Computed values

Within DFT-PBEsol, Ca at the Σ3 symmetric tilt boundary with (111) boundary plane and [1-10] tilt axis in fcc Cu (Γ = 1/0.66 atoms/nm²) (remark: the same calculation in r2SCAN missed its lab check) is found to have a segregation energy from a substitutional site in bulk Cu (negative if bound) (most stable site) of 0.05 eV.